Formula & System & Method & Remark & Result \\
\hline
the reaction NHNH* → NHN* + H* on Mo/N-terminated β-Mo2N(001) & - & optB88-vdW//rev-vdW-DF2 & the same calculation in rev-vdW-DF2 missed its lab check & activation energy (E_a) relative to the adsorbed reactant state 1.12 eV; E_TS − E(gas-phase reactant) -2.46 eV \\
dissociation of adsorbed CH3CH2OH into adsorbed CH2CH2OH and H on Ru(0001) at an EtCp precoverage of 1.9 nm⁻² & A = 1.59 nm² & RPBE//rev-vdW-DF2 & the reactant is unbound in this method, so this means little & activation energy (E_a) relative to the adsorbed reactant state 1.37 eV \\
decomposition of adsorbed Al(CH3CH(CH2)CH3)F to surface-bound Al(CH3CH(CH2)CH3) and an adsorbed fluorine atom on the Al/Ni-terminated (110) surface of NiAl & - & r2SCAN+rVV10//rev-vdW-DF2 & the same calculation in rev-vdW-DF2 missed its lab check; the top lies below the separated reactants or products & activation energy (E_a) relative to the adsorbed reactant state 0.80 eV \\
dissociation of adsorbed SiH3N(CH3)2 into adsorbed SiH2N(CH3)2 and H on Si/Ti-terminated C54 TiSi2(131) (a < b < c setting) & - & rev-vdW-DF2 & this method missed its lab check & activation energy (E_a) relative to the adsorbed reactant state 0.00 eV; E_TS − E(gas-phase reactant) -1.84 eV \\